* CdO [Fm-3m]: r2SCAN free path beyond which half of the heat is carried at 300 K by the Boltzmann equation in r2SCAN 60.2 nm, share of the heat-carrying phonons' scattering that is by four-phonon collisions at 300 K by the Boltzmann equation in r2SCAN 22.1 %
* Zr2Co2SnTe [Pmc21]: r²SCAN+rVV10 free path beyond which half of the heat is carried at 300 K by the Boltzmann equation in r2SCAN 43.7 nm, share of the heat-carrying phonons' scattering that is by four-phonon collisions at 300 K by the Boltzmann equation in r2SCAN 3.7 %
* Y3RuO6 [R-3]: r2SCAN free path beyond which half of the heat is carried at 300 K by the Boltzmann equation in r2SCAN 71.8 nm, share of the heat-carrying phonons' scattering that is by four-phonon collisions at 300 K by the Boltzmann equation in r2SCAN 3.2 %
* alpha-MoSi2 [I4/mmm]: r2SCAN free path beyond which half of the heat is carried at 300 K by the Boltzmann equation in r2SCAN 44.4 nm, share of the heat-carrying phonons' scattering that is by four-phonon collisions at 300 K by the Boltzmann equation in r2SCAN 7.0 %, rise in the lattice thermal conductivity in r2SCAN at 300 K with one isotope of each element 35.9 %
* BeCl2 [P42/nmc]: r²SCAN+rVV10 free path beyond which half of the heat is carried at 300 K by the Boltzmann equation in r2SCAN 16.5 nm, mean lattice thermal conductivity with one isotope of each element at 300 K by the Boltzmann equation in r2SCAN 3.24 W/(m K), share of the heat-carrying phonons' scattering that is by four-phonon collisions at 300 K by the Boltzmann equation in r2SCAN 10.0 %, lattice thermal conductivity in r2SCAN with dispersion forces at 300 K in the best direction 4.5 W/(m K)
* AlGe2Si2As [Pmn21]: r²SCAN+rVV10 free path beyond which half of the heat is carried at 300 K by the Boltzmann equation in r2SCAN 647.9 nm, mean lattice thermal conductivity with one isotope of each element at 300 K by the Boltzmann equation in r2SCAN 82.14 W/(m K), share of the heat-carrying phonons' scattering that is by four-phonon collisions at 300 K by the Boltzmann equation in r2SCAN 13.4 %, rise in the lattice thermal conductivity in r2SCAN with dispersion forces at 300 K with one isotope of each element 19.7 %
* WBSe3 [R-3m]: r²SCAN+rVV10 free path beyond which half of the heat is carried at 300 K by the Boltzmann equation in r2SCAN 168.8 nm, mean lattice thermal conductivity with one isotope of each element at 300 K by the Boltzmann equation in r2SCAN 72.11 W/(m K), share of the heat-carrying phonons' scattering that is by four-phonon collisions at 300 K by the Boltzmann equation in r2SCAN 2.8 %
* AlF3 [P4/nmm]: r2SCAN free path beyond which half of the heat is carried at 300 K by the Boltzmann equation in r2SCAN 7.3 nm, share of the heat-carrying phonons' scattering that is by four-phonon collisions at 300 K by the Boltzmann equation in r2SCAN 11.5 %
* SrCa2Co3N3 [Pmmm]: r2SCAN free path beyond which half of the heat is carried at 300 K by the Boltzmann equation in r2SCAN 27.5 nm, share of the heat-carrying phonons' scattering that is by four-phonon collisions at 300 K by the Boltzmann equation in r2SCAN 6.3 %
* ThNiSn [Pnma]: r2SCAN free path beyond which half of the heat is carried at 300 K by the Boltzmann equation in r2SCAN 18.1 nm, share of the heat-carrying phonons' scattering that is by four-phonon collisions at 300 K by the Boltzmann equation in r2SCAN 18.4 %
* SnS2 [R-3m]: r²SCAN+rVV10 free path beyond which half of the heat is carried at 300 K by the Boltzmann equation in r2SCAN 46.7 nm, mean lattice thermal conductivity with one isotope of each element at 300 K by the Boltzmann equation in r2SCAN 10.44 W/(m K), share of the heat-carrying phonons' scattering that is by four-phonon collisions at 300 K by the Boltzmann equation in r2SCAN 4.0 %
* Gd2CF2 [P-3m1]: r2SCAN free path beyond which half of the heat is carried at 300 K by the Boltzmann equation in r2SCAN 22.3 nm, share of the heat-carrying phonons' scattering that is by four-phonon collisions at 300 K by the Boltzmann equation in r2SCAN 6.4 %
* Ca6FeN5 [C2]: r2SCAN free path beyond which half of the heat is carried at 300 K by the Boltzmann equation in r2SCAN 13.5 nm, share of the heat-carrying phonons' scattering that is by four-phonon collisions at 300 K by the Boltzmann equation in r2SCAN 7.1 %
* CoBO3 [Pbca]: r2SCAN free path beyond which half of the heat is carried at 300 K by the Boltzmann equation in r2SCAN 177.5 nm, share of the heat-carrying phonons' scattering that is by four-phonon collisions at 300 K by the Boltzmann equation in r2SCAN 1.0 %
* Li2W4O8I3Br7 [P-1]: r²SCAN+rVV10 free path beyond which half of the heat is carried at 300 K by the Boltzmann equation in r2SCAN 6.4 nm, mean lattice thermal conductivity with one isotope of each element at 300 K by the Boltzmann equation in r2SCAN 3.13 W/(m K), share of the heat-carrying phonons' scattering that is by four-phonon collisions at 300 K by the Boltzmann equation in r2SCAN 11.0 %, lattice thermal conductivity in its best direction at 300 K by the Boltzmann equation in r2SCAN 5.73 W/(m K)
* Mg3VS4 [R-3m]: r²SCAN+rVV10 free path beyond which half of the heat is carried at 300 K by the Boltzmann equation in r2SCAN 17.1 nm, share of the heat-carrying phonons' scattering that is by four-phonon collisions at 300 K by the Boltzmann equation in r2SCAN 16.0 %
* Cs2Hg2ZnSnSb4 [P3m1]: r2SCAN free path beyond which half of the heat is carried at 300 K by the Boltzmann equation in r2SCAN 6.3 nm, share of the heat-carrying phonons' scattering that is by four-phonon collisions at 300 K by the Boltzmann equation in r2SCAN 21.3 %
* La2W3O12 [C2/c]: r2SCAN free path beyond which half of the heat is carried at 300 K by the Boltzmann equation in r2SCAN 18.9 nm, share of the heat-carrying phonons' scattering that is by four-phonon collisions at 300 K by the Boltzmann equation in r2SCAN 10.2 %
* Ru2TiGe [P63/mmc]: r²SCAN+rVV10 free path beyond which half of the heat is carried at 300 K by the Boltzmann equation in r2SCAN 6.3 nm, share of the heat-carrying phonons' scattering that is by four-phonon collisions at 300 K by the Boltzmann equation in r2SCAN 13.8 %, rise in the lattice thermal conductivity in r2SCAN with dispersion forces at 300 K with one isotope of each element 1.0 %
* Sc2IrO6 [P42/mnm]: r2SCAN free path beyond which half of the heat is carried at 300 K by the Boltzmann equation in r2SCAN 66.0 nm, share of the heat-carrying phonons' scattering that is by four-phonon collisions at 300 K by the Boltzmann equation in r2SCAN 4.1 %, ratio of the lattice thermal conductivity to the linear expansion at 300 K in r2SCAN 3.16 MW/m
* ordered Ge0.125Si0.875O2 [P3121]: r2SCAN free path beyond which half of the heat is carried at 300 K by the Boltzmann equation in r2SCAN 27.5 nm, share of the heat-carrying phonons' scattering that is by four-phonon collisions at 300 K by the Boltzmann equation in r2SCAN 32.2 %
* Gd2ZrO5 [Cmcm]: r2SCAN free path beyond which half of the heat is carried at 300 K by the Boltzmann equation in r2SCAN 60.4 nm, share of the heat-carrying phonons' scattering that is by four-phonon collisions at 300 K by the Boltzmann equation in r2SCAN 5.7 %
* ZrSn2Se4 [Pbam]: r²SCAN+rVV10 free path beyond which half of the heat is carried at 300 K by the Boltzmann equation in r2SCAN 7.0 nm, mean lattice thermal conductivity with one isotope of each element at 300 K by the Boltzmann equation in r2SCAN 1.24 W/(m K), share of the heat-carrying phonons' scattering that is by four-phonon collisions at 300 K by the Boltzmann equation in r2SCAN 14.4 %, lattice thermal conductivity in its best direction at 300 K by the Boltzmann equation in r2SCAN 2.76 W/(m K)
* NiGeS [Pmn21]: r²SCAN+rVV10 free path beyond which half of the heat is carried at 300 K by the Boltzmann equation in r2SCAN 87.8 nm, share of the heat-carrying phonons' scattering that is by four-phonon collisions at 300 K by the Boltzmann equation in r2SCAN 3.0 %
* zinc-blende MnTe: r²SCAN+rVV10 free path beyond which half of the heat is carried at 300 K by the Boltzmann equation in r2SCAN 264.6 nm, share of the heat-carrying phonons' scattering that is by four-phonon collisions at 300 K by the Boltzmann equation in r2SCAN 46.9 %
* Gd3ScO6 [Cmc21]: r2SCAN free path beyond which half of the heat is carried at 300 K by the Boltzmann equation in r2SCAN 55.0 nm, share of the heat-carrying phonons' scattering that is by four-phonon collisions at 300 K by the Boltzmann equation in r2SCAN 7.0 %, ratio of the lattice thermal conductivity to the linear expansion at 300 K in r2SCAN 0.45 MW/m
* double perovskite LiSm2IrO6: r2SCAN free path beyond which half of the heat is carried at 300 K by the Boltzmann equation in r2SCAN 35.9 nm, share of the heat-carrying phonons' scattering that is by four-phonon collisions at 300 K by the Boltzmann equation in r2SCAN 4.7 %
* Cu2MgCr4S8 [R-3m]: r2SCAN free path beyond which half of the heat is carried at 300 K by the Boltzmann equation in r2SCAN 23.0 nm, share of the heat-carrying phonons' scattering that is by four-phonon collisions at 300 K by the Boltzmann equation in r2SCAN 15.6 %
* Be5PtTe6 [P42/mmc]: r2SCAN free path beyond which half of the heat is carried at 300 K by the Boltzmann equation in r2SCAN 97.4 nm, mean lattice thermal conductivity with one isotope of each element at 300 K by the Boltzmann equation in r2SCAN 36.29 W/(m K), share of the heat-carrying phonons' scattering that is by four-phonon collisions at 300 K by the Boltzmann equation in r2SCAN 8.2 %
* SnSb2Te4 [R3m]: r²SCAN+rVV10 free path beyond which half of the heat is carried at 300 K by the Boltzmann equation in r2SCAN 9.9 nm, share of the heat-carrying phonons' scattering that is by four-phonon collisions at 300 K by the Boltzmann equation in r2SCAN 9.3 %
* Ni5Al6O14 [C2/m]: r2SCAN free path beyond which half of the heat is carried at 300 K by the Boltzmann equation in r2SCAN 60.4 nm, share of the heat-carrying phonons' scattering that is by four-phonon collisions at 300 K by the Boltzmann equation in r2SCAN 3.7 %
* Sr2Ga2O5 [Pbca]: r2SCAN free path beyond which half of the heat is carried at 300 K by the Boltzmann equation in r2SCAN 42.2 nm, mean lattice thermal conductivity with one isotope of each element at 300 K by the Boltzmann equation in r2SCAN 2.41 W/(m K), share of the heat-carrying phonons' scattering that is by four-phonon collisions at 300 K by the Boltzmann equation in r2SCAN 11.3 %